| Crystal | Symmetry | Method | Remark | Result |
|---|---|---|---|---|
| NaGdPd14S16 | C2 | DFT (r2SCAN) | the magnetic order is undecided | largest atomic moment 6.94 μB; magnetisation 0.14 T; lead of parallel spins over the best other order 0.0 meV per magnetic atom |
| MnRh2Ga2Al2 | P4mm | DFT (r2SCAN) | the magnetic order is undecided | largest atomic moment 3.40 μB; magnetisation 0.00 T; size of the spin polarisation at Fermi level 0.00 %; lead of parallel spins over the best other order 0.0 meV per magnetic atom |
| FeCoB8 | Fdd2 | DFT (r2SCAN) | - | largest atomic moment 0.75 μB; magnetisation 0.25 T; size of the spin polarisation at Fermi level 41 %; lead of parallel spins over the best other order 19.3 meV per magnetic atom |
| Fe2IrAl2 | I4/mmm | DFT (r2SCAN) | - | largest atomic moment 2.56 μB; magnetisation 0.86 T; size of the spin polarisation at Fermi level 53 %; lead of parallel spins over the best other order 8 meV per magnetic atom |
| CoHfN2 | P3m1 | DFT (r2SCAN) | - | largest atomic moment 2.10 μB; magnetisation 0.00 T; size of the spin polarisation at Fermi level 0.00 %; lead of parallel spins over the best other order -37 meV per magnetic atom |
| Cs2NaGdH6 | Fm-3m | r2SCAN+rVV10 | the magnetic order is undecided | largest atomic moment 6.84 μB; magnetisation 0.00 T; lead of parallel spins over the best other order 0.0 meV per magnetic atom |
| Cd2FeRu(P2O7)2 | P-1 | r2SCAN+D4 | the magnetic order is undecided | largest atomic moment 3.42 μB; magnetisation 0.00 T; lead of parallel spins over the best other order 0.0 meV per magnetic atom |
| WSiO4 | Cmcm | r2SCAN+U | - | largest atomic moment 0.90 μB; magnetisation 0.00 T; lead of parallel spins over the best other order -53 meV per magnetic atom |
| Ti2S3 | P6_3/mmc | r2SCAN+rVV10 | the magnetic order is undecided | largest atomic moment 0.61 μB; magnetisation 0.00 T; size of the spin polarisation at Fermi level 0.00 %; lead of parallel spins over the best other order -2 meV per magnetic atom |
| 4Hb-TaSe2 | P63/mmc | r2SCAN+D4 | the magnetic order is undecided | largest atomic moment 0.35 μB; magnetisation 0.00 T; size of the spin polarisation at Fermi level 0.00 % |
| K2RuH6 | Fm-3m | r2SCAN+rVV10 | the magnetic order is undecided | largest atomic moment 1.05 μB; magnetisation 0.00 T; lead of parallel spins over the best other order 0.0 meV per magnetic atom |
| CrV5F24 | P-1 | PBE0 | the magnetic order is undecided | largest atomic moment 1.57 μB; magnetisation 0.03 T |